DFT results

InSnSb (F-43m)
functional: HSE06
remark: doubtful
density of states N(E) averaged over approximately E_F ± 0.4 eV: 0.252 states/eV per atom

CoPd3 (P4/mmm, #123), (1 1 0) facet, 3.8 Å thick layer
functional: PBEsol
calculated electronic band gap: 0.0 eV

Cd3Zn2S2Te3 (Imm2), (100) surface, 4.3 Å film
functional: r2SCAN
CBM depth below vacuum: 3.6 eV

HfRhAs (Pnma, #62), point defect Si_As, substitution level 1/8
functional: PET-OMat-S (machine-learned potential)
substitution energy: -0.6 eV

Sn4PtS10 (P-3m1, #164), point defect V_S[0] (site 2 of 5), 45-site supercell
functional: HSE06+D3(BJ)
calculated max. energy gap near E_F: 1.468 eV
calculated HOMO-LUMO energy gap ΔE_HL: 1.468 eV

WMoSSe3 (P2_1/m, #11)
functional: HISS
calculated smallest direct gap: 1.901 eV
hole effective mass m_h* harmonically averaged over directions: 0.778 m0

CrNi4 (I4/m, #87), (0 0 1) facet, 6.9 Å thick layer
functional: r2SCAN
vacuum work function: 4.6 eV

Y8CoAu2 (C2/m, #12)
functional: PET-OMat-S (machine-learned potential)
Debye temperature Θ_D from the average sound velocity: 193.3 K

CaNi2SiAs (I4mm)
functional: PET-OMat-S (machine-learned potential)
formation energy per atom: -0.7 eV per atom

In5GaP4Sb2 (C222), neutral Sb-on-P antisite, 24-atom cell, from the pure elements
functional: r²SCAN+SOC
E_f: 0.5 eV

Ba4PdAu3 (Pmm2, #25)
functional: PBEsol
volume per atom: 31 Å³ per atom

MnGaSn (I4/mmm, #139), (0 0 1) facet, 6.1 Å thick layer
functional: PBEsol
magnetic moment per atom: 1.0 μB/atom

Ti4RuCoCu2 (P4mm)
functional: PBEsol
formation energy per atom: -0.2 eV per atom

Zr2TaNbGe2 (Immm, #71)
functional: r2SCAN
density of states N(E) averaged over approximately E_F ± 0.4 eV: 0.484 states/eV per atom

MoIr (P4/mmm, #123), (1 1 0) facet, 7.7 Å thick layer
functional: r2SCAN
E_surf: 3.4 J m⁻²

CoCu2 (Fm-3m, #225)
functional: EAM (force field)
elastic constant C11: 109.6 GPa
elastic constant C12: 121.8 GPa
elastic constant C44: -26.60 GPa

MgZn4S3Te2 (Cm, #8), point defect V_Te[0] (next to 3 Mg and 1 Zn), 30-site supercell
functional: PBE0
calculated max. energy gap near E_F: 1.560 eV
calculated HOMO-LUMO energy gap ΔE_HL: 1.560 eV

AuAg2In (I-4m2, #119), (1 0 0) facet, 6.3 Å thick layer
functional: r2SCAN
E_surf: 0.9 J m⁻²

K2TlBr3 (Immm, #71)
functional: SevenNet-0 (machine-learned potential)
formation energy per atom: -1.6 eV per atom

Mo4AlGeC2 (P-6m2, #187), point defect Ga_Ge, substitution level 1/4
functional: PBEsol
density of states N(E) averaged over approximately E_F ± 0.4 eV: 0.580 states/eV per atom

Rb2LiAlH6 (Fm-3m, #225), point defect Cs_Rb, substitution level 1/8
functional: r2SCAN
substitution energy: 0.2 eV

YScAl2N4 (R3m, #160), (11-20) facet, 7.8 Å thick layer
functional: HSE06
calculated smallest direct gap: 2.126 eV

wurtzite MgSe (P6_3mc, #186), point defect Bi_Se, substitution level 1/36
functional: r2SCAN
net spin magnetisation per cell: 1 μ_B
largest atomic spin magnetic moment: 0.325 μ_B

HfTa4Nb5 (P4/mmm, #123), (1 0 1) facet, 6.4 Å thick layer
functional: rev-vdW-DF2
remark: doubtful: it includes the strain energy of another functional's geometry
E_surf: 2.6 J m⁻²

Ca2LaTaN4 (Pmn2_1, #31)
functional: r²SCAN+rVV10
calculated max. energy gap near E_F: 2.538 eV
calculated HOMO-LUMO energy gap ΔE_HL: 2.538 eV

Sc2Sn3Bi (I4_1/amd, #141), point defect Sc_i[0], 24-site supercell
functional: HSE06
density of states N(E) averaged over approximately E_F ± 0.4 eV: 0.399 states/eV per atom

Sr4Cu4Si7Ge (Cm, #8)
functional: HSE06
remark: doubtful: it includes the strain energy of another functional's geometry
formation energy per atom: -0.3 eV per atom

Pb3Sn2Se2Te3 (C2/m, #12), (1 0 0) facet, 6.4 Å thick layer
functional: SCAN+rVV10
E_vac − E_VBM: 4.6 eV

Hf2NbAl (Cmcm), (010) surface, 14.8 Å film
functional: r2SCAN
mean nearest-neighbour (NN) spacing: 2.865 Å
z_max − z_min of the slab's atomic positions: 12.78 Å
separation of the closest pair of atoms: 2.818 Å

Co4PtNi4 (I4/mmm), neutral Co vacancy, 27-atom cell, from the pure elements
functional: PBEsol
E_f: 1.9 eV

Mg2Ni3Si Laves phase, point defect Mg_Ni[0], relative to the pure elements, supercell of 24 atoms
functional: OFR2
remark: doubtful: it includes the strain energy of another functional's geometry
E_f: 1.6 eV

Pb2SnS2Se (Pm), neutral Se vacancy (next to 4 Pb and 2 Sn), 24-atom cell
functional: LDA
calculated HOMO-LUMO energy gap ΔE_HL: 0.000 eV